First-principles data

At the r2SCAN+rVV10 level, BaCu2Te2 [Pnma] (at 300 K) shows a median mean free path of heat-carrying phonons of 2.5 nm, a median heat-carrier speed of 1.3 km s⁻¹ and a median τ of heat-carrying phonons of 2.0 ps. At the r2SCAN meta-GGA level, MgTiNi₂Sb₂ [I-42d, No. 122] (at 300 K) shows a median mean free path of heat-carrying phonons of 61 nm, a median heat-carrier speed of 3.0 km s⁻¹ and a median τ of heat-carrying phonons of 17 ps. At the r2SCAN+U+rVV10 level, TiBr₂ [P-3m1, No. 164] (at 300 K) shows a median mean free path of heat-carrying phonons of 26 nm, a median heat-carrier speed of 1.8 km s⁻¹ and a median τ of heat-carrying phonons of 12 ps. According to r2SCAN+rVV10, BaLaAgTe₂S [Cmcm, No. 63] (at 300 K) has a median mean free path of heat-carrying phonons of 28 nm, a median heat-carrier speed of 1.8 km s⁻¹ and a median τ of heat-carrying phonons of 16 ps. According to r2SCAN meta-GGA, monoclinic ScOF [P21/c] (at 300 K) has a median mean free path of heat-carrying phonons of 10 nm, a median heat-carrier speed of 3.7 km s⁻¹ and a median τ of heat-carrying phonons of 2.8 ps. At the r2SCAN+rVV10 level, CsGdS₂ [R-3m, No. 166] (at 300 K) shows a median mean free path of heat-carrying phonons of 26 nm, a median heat-carrier speed of 1.9 km s⁻¹ and a median τ of heat-carrying phonons of 13 ps. According to r2SCAN meta-GGA, BaGe₄O₉ [P321, No. 150] (at 600 K) has a median mean free path of heat-carrying phonons of 9.8 nm, a median heat-carrier speed of 2.3 km s⁻¹ and a median τ of heat-carrying phonons of 4.0 ps. According to r2SCAN meta-GGA, Sr₂P₂S₆ [P2₁/c, No. 14] (at 600 K) has a median mean free path of heat-carrying phonons of 17 nm, a median heat-carrier speed of 2.4 km s⁻¹ and a median τ of heat-carrying phonons of 5.6 ps. At the r2SCAN meta-GGA level, B11 TiCu (at 300 K) shows a median mean free path of heat-carrying phonons of 16 nm, a median heat-carrier speed of 2.7 km s⁻¹ and a median τ of heat-carrying phonons of 5.7 ps. According to r2SCAN meta-GGA, Ca₂ZrO₄ [Pbam, No. 55] (at 600 K) has a median mean free path of heat-carrying phonons of 11 nm, a median heat-carrier speed of 3.8 km s⁻¹ and a median τ of heat-carrying phonons of 2.4 ps. According to r2SCAN meta-GGA, La₂Te₄O₁₁ [C2/c, No. 15] (at 600 K) has a median mean free path of heat-carrying phonons of 8.4 nm, a median heat-carrier speed of 2.0 km s⁻¹ and a median τ of heat-carrying phonons of 3.4 ps. At the r2SCAN+rVV10 level, Sr₃Al₂As₄ [C2/c, No. 15] (at 600 K) shows a median mean free path of heat-carrying phonons of 17 nm, a median heat-carrier speed of 2.5 km s⁻¹ and a median τ of heat-carrying phonons of 5.7 ps.